First-principles data

One CO molecule in hydrogenated amorphous silicon carbide (a-SiC:H, 42 at.% H, Si₄₀C₄₄H₆₀ cell) (lowest-energy site in one cell, centered 2.28 Å from the nearest atom of the pristine glass, shortest contact C–H 2.24 Å) was studied in PBE0-D3(BJ) on r²SCAN+rVV10 geometries (remark: not checked against measurements; the glass is a bond-switching model; for the intact gas, which may also react with the glass), where its dissolution energy (referenced to the free gas, negative if favorable) equals -0.05 eV.

Within DD-PBE0, substitutional F at the O site in low-density amorphous InGaZnO₄ (ρ = 5.24 g/cm³) (for EF at the conduction band minimum and ½F₂ and ½O₂ reservoirs, at the oxygen site formerly bound to gallium at 1.84 and 1.84 Å and zinc at 2.04 Å) (remark: a learned potential made the glass; not checked against measurements; one site in one model) is found to have a formation energy at charge +1 of 0.12 eV.

wurtzite GaN with Mg on 4.17% of the cation sites and Hf on 4.17% of the cation sites (stress-free, one quasi-random Ga44Mg2Hf2N48 cell, single domain) was studied in r²SCAN+rVV10 (remark: not checked against measurements), where its elastic constant C11 equals 343 GPa, its elastic constant C12 equals 136 GPa, its elastic constant C13 equals 104 GPa, its elastic constant C33 equals 365 GPa and its elastic constant C44 equals 91 GPa.

Within r2SCAN, antipolar orthorhombic (Pbca) Hf0.5Zr0.5O2 with Nd on 12.5% of the cation sites and compensating vacancies on 3.12% of the O sites (stress-free, one quasi-random Hf14Zr14Nd4O62 cell) (remark: not checked against measurements) is found to have a minimum pseudocubic lattice parameter of 5.102 Å, an intermediate pseudocubic lattice constant of 5.164 Å and a largest pseudocubic lattice parameter of 5.293 Å.

Fe at an interstitial site in β-trisilicon tetranitride (total magnetization (μB): 3 for q = +1, 2 for q = 0) was studied in r2SCAN (remark: such values missed their lab check), where its FWHM at 0 K of the luminescence from electron capture by a centre of charge +1 equals 0.50 eV and its full width at half maximum of the emission band at 0 K for hole capture at charge 0 equals 0.53 eV.

Within r2SCAN, an extra O atom in amorphous Ti42Si8N50 (mean over cells, at the most stable site) (remark: a learned potential made the glass) is found to have a distance from O to the nearest host atom of 1.75 Å and a coordination number of O of 3.

the reaction Al(CH2CHCH2)Cl2* → Al(CH2CHCH2)Cl* + Cl* on Al/Ir-terminated IrAl(110) was studied in harmonic transition-state theory on RPBE//rev-vdW-DF2, where its log10(kf/s⁻¹) at 200 °C equals 10.4, its log10(kf/s⁻¹) at 300 °C equals 10.8, its log10(kf/s⁻¹) at 400 °C equals 11.1, its log10(k_rev/s⁻¹) at 300 °C, per site at unit coverages equals 10.8 and its common logarithm of the reaction probability per molecule striking the surface from the gas at 300 °C equals 0.0.

Within r²SCAN+rVV10 on rev-vdW-DF2 geometries, an ordered monolayer of the carboxylic acid C11H5F17O2 (R-COOH → RCOO* + H*, R = 1H,1H,2H,2H-perfluorodecyl, H* on a surface anion) on pristine (001) facet of monoclinic-phase HfO₂ (molecular coverage 2.53 nm⁻², 2 per periodic cell) (remark: this kind of calculation missed its lab check; such changes were mostly too negative; includes a rearrangement of the surface) is found to have a ΔWF upon coating (vacuum-level offset, band bending not included) of -0.97 eV.

Within RPBE on r²SCAN geometries, V_Ti at the maximum of the generalized stacking fault energy curve for 1/2[1-10] slip on (110) in titanium(III) nitride (TiN) [#225] (remark: not checked against measurements) is found to have a segregation energy at the site closest to the fault plane (negative = bound) of -0.132 eV.

An O atom (bonded to 2 In and 1 Ga; 2.75 Å from the defect) at interstitial H (charge -1; as H on metal; nearest metals In at 1.9 Å, In at 1.9 Å, Zn at 3.0 Å, Ga at 3.3 Å and In at 3.4 Å) in amorphous In-Ga-Zn oxide (In:Ga:Zn = 2:2:1) was studied in r2SCAN (remark: such values missed their lab check; a learned potential made the glass; usually not the lowest form at this charge), where its oxygen-17 quadrupolar coupling C_Q equals 4.74 MHz and its ηQ equals 0.09.

polar orthorhombic (Pca21) HfO2 with Al on 12.5% of the cation sites and F on 6.25% of the anion sites (stress-free, one quasi-random Hf28Al4O60F4 cell, single domain, axis 1 the long one and 3 along the polarization as counted from fluorite) was studied in LDA (remark: not checked against measurements; a more distorted form of the stress-free polar phase is lower), where its elastic constant C11 equals 337 GPa, its elastic constant C22 equals 374 GPa, its elastic constant C33 equals 393 GPa, its elastic constant C23 equals 132 GPa, its elastic constant C13 equals 100 GPa and its elastic constant C12 equals 127 GPa.

Co(CO)₂(NO)/CoAl(110) with mixed Al/Co termination was studied in rev-vdW-DF2, where its shortest bond from adsorbate Co to surface Co equals 2.43 Å, its nearest surface Al distance from adsorbate Co equals 2.44 Å, its nearest surface Co distance from adsorbate C equals 1.82 Å, its Co–C bond length in the adsorbate equals 1.98 Å, its C–O bond length in the adsorbate equals 1.18 Å and its Co–N bond length in the adsorbate equals 1.63 Å.

Within r²SCAN+rVV10, a free-standing (0001) film of 8 cation layers cut from layered hexagonal (P63/mmc) AlN (indexed on a 3.3 × 3.3 × 4.1 Å cell, bare) (remark: the same calculation in HSE06 missed its lab check; the k-mesh can miss a band edge) is found to have an IP (bulk VBM, average of both sides) of 5.03 eV.

Within LC-ωPBE-D3(BJ)/SMD//B3LYP-D4 with no outer waters and a literature proton hydration energy, the protolytic equilibrium [VO(OH)₃] ⇌ [VO₂(OH)₂]⁻ + H⁺ in aqueous medium (remark: the same calculation in ωB97M-V/SMD missed its lab check; the method's mean absolute error on like measurements is 4.1 log units) is found to have a pKa value at 25 °C of 4.2.

Within r²SCAN + T-matrix and Boltzmann transport, In on Ga's site in zinc-blende GaP [F-43m] (neutral, 1e20 defects/cm³, 300 K, relaxation-time approximation) (remark: this method missed its lab check) is found to have a phonon frequency at 50% cumulative lattice thermal conductivity of 1.6 THz and a phonon MFP at 50% thermal conductivity accumulation of 550 nm.

YNiGe2 [Cmcm] (r2SCAN structure, axes a < c < b) was studied in r²SCAN + Boltzmann transport with a constant mean free path (remark: this method missed its lab check), where its apparent carrier concentration from the magnitude of the mean Hall coefficient at 295 K equals 2.57 ×10²² cm⁻³ and its μH(295 K) per nm of mean free path equals 1.64 cm²/Vs.